Simulation summary

tetragonal GaAl2P2Sb [I-4m2], (001) in-plane biaxial strain of +2%
functional: DD-r²SCANH
calculated smallest direct gap: 1.729 eV

zinc-blende indium monoantimonide [F-43m], -1.2% axial strain in the [001] direction
functional: PBE0
remark: doubtful: the run may have ended in a false, metastable or unconverged electronic or spin state
calculated smallest direct gap: 0.176 eV
experiment: unstrained InSb (ZnS type, F-43m): band gap 0.17 eV (298 K)

HgMg4STe4 [R3m]
functional: HSE
calculated smallest direct gap: 1.405 eV
hole mass (harmonic mean over directions): 0.286 m_e

tetragonal ScGaAl2N4 [P-42m], -3% axial strain in the [001] direction
functional: TASK
calculated smallest direct gap: 4.703 eV